First-principles data

crystal, symmetry, case, method, result
CdZn3Se4, P-43m, -, "a learned potential, on slabs that it relaxed and DFT didn't", "area-weighted surface energy of the Wulff shape (MLIP-relaxed slabs, no DFT relaxation) 0.54 J/m²; percentage area of the dominant form in the equilibrium habit, from slabs optimised with a machine-learned interatomic potential and not DFT 96 %; flatness of the Wulff polyhedron based on surface slabs relaxed only with a machine-learned force field 1; Wulff shape elongation (MLIP-relaxed slabs, no DFT relaxation) 1; Wulff shape sphericity (MLIP-relaxed slabs, no DFT relaxation) 0.92"
NiPdIn2, Fm-3m, -, r2SCAN, shear modulus 36 GPa; elastic modulus 98 GPa
BCuTe2, #122, -, DD-RSH-CAM with spin-orbit coupling, calculated Eg^dir − Eg (DD-RSH-CAM) 0.18 eV
BiLiSe2, #166, V(Bi) (q = 0), r2SCAN+rVV10, change in net spin moment caused by a single vacancy 0.00 μ_B
Cu4La4Ni8S3SeSi20Y8, #42, -, r2SCAN, magnetic moment per atom 0.00 μ_B/atom
B3CoRe3, #63, -, r2SCAN, ρ 15.64 g cm⁻³; E_hull (compound itself excluded from the hull) 129 meV atom⁻¹; atomization energy per atom 6.66 eV atom⁻¹; density of states at the Fermi level 0.56 per eV per atom
HfO8Ti3, #21, -, r2SCAN, ΔEf -3.42 eV atom⁻¹
ZnInAlO4, Cmcm, -, r2SCAN, ρ 5.59 g cm⁻³; E_hull (compound itself excluded from the hull) 92 meV atom⁻¹; atomization energy per atom 4.94 eV atom⁻¹
Be3N3Y, #223, -, HSE06, calculated Eg^dir 2.83 eV; calculated Eg (with SOC) 2.50 eV
CaCu5-type Co5Y(21-30) surface, -, -, r2SCAN, surface energy per unit area 1.98 J/m²
Al2BeO6Si(001) surface, #14, -, r2SCAN, surface energy per unit area 1.50 J/m²
RbSc2Te2Th, #123, -, r2SCAN, ΔEf -0.94 eV atom⁻¹
Hf2N2Te, #71, -, HSE06, calculated Eg^dir 1.64 eV; calculated Eg (with SOC) 1.54 eV
PtAg, P-6m2, -, PBEsol, magnetic moment per atom 0.00 μ_B/atom
AuCsTe(001) surface, #51, -, r2SCAN, ionization energy 3.58 eV
GaNi8Rh, #65, -, r2SCAN, volume 11.2 Å^3/atom
FeO6Si2V(010) surface, #15, on: cation, r2SCAN+U, ΔE_ads(CO) at a metal/metalloid cation site -1.05 eV; ΔE_ads(H2O) at a metal/metalloid cation site -1.28 eV; ΔΔE_ads(CO − H2O) at a metal/metalloid ion site 0.23 eV
GdIn13Se21, #146, -, r2SCAN+rVV10, volume 27.8 Å^3/atom
Ca7CoCu16O32, #1, -, r2SCAN+U, ρ 5.15 g cm⁻³; E_hull (compound itself excluded from the hull) 25 meV atom⁻¹
CaTe2O2F10, P-1, -, r2SCAN+rVV10, volume 14.3 Å^3/atom
Al3N4Nb, #194, -, r2SCAN, ΔEf -1.43 eV atom⁻¹
Cu3O4Sr, #65, -, r2SCAN+U, ρ 5.34 g cm⁻³; E_hull (compound itself excluded from the hull) 24 meV atom⁻¹
RbSi3BP4, P21/m, -, G0W0 from r2SCAN, calculated G₀W₀ quasiparticle band gap 2.68 eV
KNO2Ti2, #164, -, r2SCAN, shear modulus 104 GPa; elastic modulus 258 GPa